DFT results

When vacancy-assisted Li migration in dimolybdenum carbide (Pbcn, no. 60) (on Mo's site, paired with a vacancy of Mo, axes a < c < b) is calculated with PBEsol on r2SCAN geometries (remark: the same calculation in r2SCAN missed its lab check), the activation energy of diffusion at a fixed vacancy concentration is 2.70 eV.
We ran r2SCAN on vacancy-assisted Pd migration in hafnium monocarbide (Fm-3m, no. 225) (on C's site, paired with a vacancy of C) (remark: this method missed its lab check) and found that its activation energy of diffusion at a fixed vacancy concentration is 3.59 eV.
When vacancy-assisted Zn migration in niobium mononitride (P-6m2, no. 187) (on N's site, paired with a vacancy of N) is calculated with RPBE on r2SCAN geometries (remark: the same calculation in r2SCAN missed its lab check), the activation energy of diffusion at a fixed vacancy concentration is 2.13 eV.
We ran r2SCAN on Na migration by the vacancy mechanism in PtAl2 (Fm-3m) (on Al's site, paired with a vacancy of Al) (remark: this method missed its lab check) and found that its activation energy of diffusion at a fixed vacancy concentration is 0.67 eV.